Simulation summary

formula & symmetry & theory & R at λ = 450 nm [%] & R at λ = 550 nm [%] & R at λ = 633 nm [%] & R at λ = 650 nm [%] \\
\hline
BiCoSe$_{2}$ & #166 & r2SCAN & 51 & 52 & 51 & 52 \\
Mg$_{6}$ZrBi & #38 & r2SCAN & 63 & 61 & 64 & 64 \\